First-principles data

Formula, System, Theory, Remark, Nickel-61 hyperfine coupling tensor eigenvalue closest to zero [MHz], Intermediate-magnitude principal value of the ⁶¹Ni hyperfine tensor [MHz], Principal component of A(⁶¹Ni) with the largest absolute value [MHz], Core-polarisation contribution to a_iso(⁶¹Ni) [MHz]
c-BN, "Ni incorporated on the B sublattice, charge 0, spin 3/2, about Td symmetry, nucleus: Ni with 4 N at 1.79 Å, part of the defect and with the most spin", HSE06, "transition-metal guests' couplings missed their lab check; much of the isotropic part may be the PAW potential's error; the orbital term is left out, and may be large", 53.9, 53.9, 53.9, 50.2